Computed values

CdGa4As2Se4 (space group No. 21), (130) face by r2SCAN+rVV10 => specific surface energy 0.67 J/m2
Sb3AsO6 (space group P21), (110) surface by r2SCAN+rVV10 => specific surface energy 0.52 J/m2
CuInGe2N4 (space group I-4), (101) surface by r2SCAN+rVV10 => specific surface energy 1.98 J/m2
monoclinic Ni3Se4, (101) face by r2SCAN+rVV10 => specific surface energy 0.48 J/m2
Te3Se3 (space group No. 8), (130) face by r2SCAN+rVV10 => specific surface energy 0.14 J/m2
Ba3Bi2O (space group Pbam), (010) surface by r2SCAN+rVV10 => specific surface energy 0.55 J/m2
Cd4SbP3 (space group No. 7), (111) face by DFT (r2SCAN) => specific surface energy 0.50 J/m2
lithium platinum rhodium oxide LiPtRhO4 (space group No. 74), (011) face by DFT (r2SCAN) => specific surface energy 1.50 J/m2